DFT results

Q: What does MACE-MPA-0 (machine-learned potential) give for Pb$_{6}$S$_{2}$Te$_{3}$Se (space group Cm)?
A: The volume per atom is 31.8 Å³ per atom.

Q: What does TASK give for the (10-10) surface of Hf6GaBi2 (space group P-62m) (19.7 Å film)?
A: The N(E) within ~0.2 eV of E$_{F}$ is 0.552 states/eV per atom.

Task: estimate the DFT-r2SCAN result for Er substituting for In in InGaZnO4 (space group R3m) (1 in 4).
Answer: net magnetic moment of the simulation cell (spin only) 3 Bohr magnetons and maximum site-projected spin moment 2.947 Bohr magnetons

Q: What does AM05 give for a neutral native Zn interstitial (Zn$_{\mathrm{i}}$) in MgZn$_{5}$S$_{5}$Se (space group R3m) (36-atom cell, from the pure elements) (remark: doubtful: it includes the strain energy of another functional's geometry)?
A: The E$_{form}$ is 2.36 eV.

Task: estimate the DFT-r2SCAN result for Ta$_{3}$NbCo$_{8}$ (space group Imm2).
Answer: N(E) within ~0.4 eV of E$_{F}$ 1.222 states/eV per atom, spin polarization P close to the Fermi level -15.74 % and maximum site-projected spin moment 1.714 Bohr magnetons

Task: estimate the DFT-HSE06 result for the (001) surface of FeNi2 (space group Cmcm) (5.2 Å film) (remark: doubtful: it includes the strain energy of another functional's geometry).
Answer: E$_{surf}$ 2.11 J m⁻²

Task: estimate the PBEsol+DMFT result for MgMn$_{2}$F$_{6}$ (space group R$\bar{3}$).
Answer: largest local d moment surviving at long times in the paramagnet 4.922 Bohr magnetons and largest unscreened (instantaneous) d-shell local moment 4.929 Bohr magnetons

Q: What does DFT-r2SCAN give for a (1 0 0)-oriented surface of Ta$_{3}$WMo$_{2}$ (space group Cmmm) (6.9 Å film)?
A: The E$_{surf}$ is 2.91 J m⁻².

Q: What does optB88-vdW give for a (1 1 0)-oriented surface of Sr$_{2}$PtH$_{6}$ (space group Cmce) (10.3 Å film) (remark: doubtful: it includes the strain energy of another functional's geometry)?
A: The E$_{surf}$ is 0.80 J m⁻².

Q: What does GW (G₀W₀@r²SCAN) give for a Pd dopant on a Si site (PdSi) in orthorhombic magnesium silicon nitride (space group Pna2$_{1}$) (1 in 8)?
A: The computed largest eigenvalue gap in the neighborhood of the Fermi level is 2.067 eV and the computed electronic gap between occupied and empty levels is 1.558 eV.
Experiment gives undoped MgSiN2 (Pna21) a band gap of 5.6 eV (X-ray emission and absorption).

Q: What does DFT-HSE06 give for a (0 0 1)-oriented surface of delta-NbNi$_{3}$ (4.5 Å film)?
A: The N(E) within ~0.2 eV of E$_{F}$ is 0.656 states/eV per atom.

Q: What does DFT-PBEsol give for the (100) surface of KAg2PSe4 (space group I-42m) (13.7 Å film)?
A: The computed energy gap is 0.77 eV.

Task: estimate the DFT-PBEsol result for a (11$\bar{2}$0)-oriented surface of CoNiCu$_{2}$ (space group R3m) (3.7 Å film).
Answer: work function φ 4.52 eV

Q: What does DFT-HSE06 give for the (11-20) surface of SrBeAsH (space group P3m1) (5.9 Å film)?
A: The VBM depth below vacuum is 4.43 eV.

Task: estimate the DFT-PBEsol result for ScAgTiSeS3 (space group C2/m).
Answer: mixing energy relative to ScAgTiS$_{4}$ and ScAgTiSe$_{4}$ in the Imma structure 8.318 meV per atom

Q: What does HISS give for a Li dopant on a Sn site (LiSn) (site 1 of 7) in CdSn$_{7}$O$_{8}$ (space group P4mm) (1 in 14)?
A: The N(E) within ~0.4 eV of E$_{F}$ is 0.104 states/eV per atom.

Q: What does DFT-HSE06 give for a (1 1 0)-oriented surface of AuInSn (space group F$\bar{4}$3m) (9.3 Å film)?
A: The computed energy gap is 0.00 eV.

Task: estimate the DFT (LDA) result for HfCoSi (space group Pnma).
Answer: computed energy gap 0.00 eV

Task: estimate the GAM result for Fe$_{3}$Pt$_{2}$Ni (space group C2/m) (remark: doubtful: it includes the strain energy of another functional's geometry).
Answer: enthalpy of formation -0.10 eV per atom

Task: estimate the GW (G₀W₀@r²SCAN) result for a (1 0 0)-oriented surface of In$_{2}$PAs (space group Pca2$_{1}$) (10.9 Å film).
Answer: computed min. direct gap 1.240 eV

Task: estimate the r²SCAN+rVV10 result for S substituting for O (next to 1 P) in H2MnPO5 (space group C2/c) (1 in 20) (remark: not the ground state).
Answer: net magnetic moment of the simulation cell (spin only) 16 Bohr magnetons and maximum site-projected spin moment 3.514 Bohr magnetons

Q: What does DFT-r2SCAN give for Sc$_{6}$Te$_{4}$S (space group C2/m)?
A: The Debye temperature derived from elastic moduli is 282.0 K.

Q: What does MS1 give for a neutral Al monovacancy (VAl) (site 1 of 2) in Ga$_{3}$Al$_{2}$BAs$_{6}$ (space group C2) (72-atom cell)?
A: The computed largest eigenvalue gap in the neighborhood of the Fermi level is 1.007 eV and the computed electronic gap between occupied and empty levels is 0.000 eV.

Task: estimate the DFT-PBEsol result for a (0 0 1)-oriented surface of manganese monoboride (space group Cmcm) (4.4 Å film).
Answer: work function φ 4.86 eV

Task: estimate the AM05 result for a (0 0 1)-oriented surface of Sc$_{2}$InN (space group Cmcm) (9.0 Å film) (remark: doubtful: it includes the strain energy of another functional's geometry).
Answer: E$_{surf}$ 1.15 J m⁻²

Task: estimate the DFT-PBEsol result for Pb$_{4}$AsSbBr$_{2}$ (space group P2/m).
Answer: computed electronic gap between occupied and empty levels 0.000 eV

Q: What does WC give for SrGaTaO5 (space group C2/c)?
A: The hole effective mass (harmonic mean over directions) is 2.518 m₀.

Q: What does DFT-r2SCAN give for a (0 1 0)-oriented surface of Ta$_{3}$W$_{2}$Mo$_{3}$ (space group Immm) (6.7 Å film)?
A: The E$_{surf}$ is 3.22 J m⁻².

Q: What does vdW-DF3-opt1 give for SrZnIn$_{3}$ (space group Fmm2)?
A: The volume per atom is 25.4 Å³ per atom.

Task: estimate the r²SCAN+rVV10 result for Te substituting for I in ZrI3 (space group P63/mcm) (5.56% Te).
Answer: computed electronic gap between occupied and empty levels 0.000 eV

Task: estimate the DFT-r2SCAN result for a Si dopant on an Al site (SiAl) (site 2 of 5) in Ga$_{3}$Al$_{5}$P$_{5}$As$_{3}$ (space group Cm) (10% Si).
Answer: lattice parameter a 25.51 Å, lattice parameter b 3.930 Å, c-axis length 6.779 Å, average distance from the impurity site to the 4 nearest atoms 2.335 Å and change in average atomic volume -0.689 %

Q: What does DFT-PBEsol give for Ru$_{4}$Pd$_{4}$SbAs$_{3}$ (space group P$\bar{4}$3m)?
A: The N(E) within ~0.4 eV of E$_{F}$ is 0.553 states/eV per atom, the Hill-averaged shear modulus G$_{H}$ is 64.23 GPa, the Young's modulus (Voigt–Reuss–Hill average) is 173.2 GPa, the maximum phonon frequency at Γ (simulation cell) is 265.6 1/cm, the mixing energy relative to RuPdSb and RuPdAs in the F$\bar{4}$3m structure is 11.76 meV per atom and the Poisson's ratio (Voigt–Reuss–Hill average) is 0.349.